HSE06 predicts that In2Ga2STe5 (Cm) (+1.5% biaxial strain in the (100) plane) has a computed smallest direct gap of 0.810 eV, an energy relative to the unstrained cell of 2.397 meV/atom and a mean in-plane stress, positive in tension of 0.799 GPa.

HSE06 gives the mercury tungsten fluoride HgWF$_{6}$ (No. 166) a computed smallest direct gap of 1.658 eV.

LAK predicts that Al$_{3}$PAs$_{2}$ (No. 119) has a computed smallest direct gap of 2.534 eV.

TM gives Sr$_{3}$Ga$_{3}$Ge$_{2}$TaO$_{14}$ (No. 150) (+1% biaxial strain in the (0001) plane) a computed smallest direct gap of 3.704 eV.